Computed values

amorphous HfO2 with 6.7 OH per nm², reaction O-H* + HfCp(NMe2)3 → O-Hf(C5H5)(NMe2)2* + HNMe2 (HfCp(NMe2)3 = (cyclopentadienyl)tris(dimethylamido)hafnium) at a full inhibitor layer of methanesulfonic acid (bound by MeSO3H + OH* → CH3SO3* + H2O; 4.2 per nm²), 1.19 nm² cell | ωB97M-V//r2SCAN+rVV10 (remark: not checked against measurements; a higher saddle may lie on the way; an unconfirmed saddle; one patch of a glass that a learned potential made) | transition-state energy (relative to the separated reactants): 1.66 eV | activation barrier (from the adsorbed state): 2.55 eV | shift of the transition-state energy by the inhibitor (inhibited less uninhibited surface, each at its best site): 3.47 eV
reduced-density amorphous InGaZnO4 (ρ = 5.53 g cm⁻³), O atom (bonded to 1 In and 2 Zn; 3.08 Å from the defect) at an O vacancy holding one H (charge -1; as H on metal; the missing O was bonded to 1 In, 2 Ga and 1 Zn; nearest metals Ga at 1.8 Å, In at 2.5 Å, Ga at 2.5 Å, Zn at 2.7 Å and Zn at 2.9 Å) | HSE06 on r2SCAN geometries (remark: such values missed their lab check; a learned potential made the glass; it may ionize in a larger cell; metals trap two of the electrons, and in HSE06 such forms are almost never as stable as charge +1; includes a lasting rearrangement of the glass) | quadrupole coupling C_Q of ¹⁷O: 5.80 MHz
gas-phase dissociative ionization e⁻ + Sc(MeCp) → Sc + MeCp⁺ + 2 e⁻ | CCSD(T)//ωB97X-D3(BJ) (remark: not checked against measurements; a ground state's spin is unsure) | thermochemical threshold energy at 0 K: 11.62 eV
Sr-doped antipolar orthorhombic Pbca HfO2 with 3.12% Sr on the cation sites and 1.56% charge-compensating O vacancies on the O sites, on a (111) polar-phase template at +1% epitaxial strain, in its own energetically favored orientation, one Hf31SrO63 quasirandom configuration | r2SCAN+rVV10 (remark: not checked against measurements) | shortest edge of the pseudocubic cell: 5.036 Å | middle edge of the pseudocubic cell: 5.090 Å | longest edge of the pseudocubic cell: 5.261 Å